1. tetragonal Mg$_2$PbSiP$_4$ [I-4, tetragonal]: PBEsol average volume per atom 23.4 Å³/atom
2. orthorhombic ordered Ga$_{0.5}$Al$_{0.5}$As$_{0.5}$Sb$_{0.5}$ [Pmm2, orthorhombic], -1.5% biaxial strain in the (001) plane: PBEsol average volume per atom 25.4 Å³/atom